Computed values

Calculations on an O atom (bonded to 3 In and 1 Zn; 3.03 Å from the defect) at an O vacancy holding one H (charge +1; as H on metal; the missing O was bonded to 3 In; nearest metals In at 1.9 Å, In at 2.0 Å, In at 2.1 Å, In at 3.6 Å and In at 3.7 Å) in indium zinc oxide (amorphous, 5 In per 1 Zn) with LAK on r2SCAN geometries (remark: such values missed their lab check; a learned potential made the glass) yield a C_Q (e²qQ/h) of ¹⁷O of 1.30 MHz.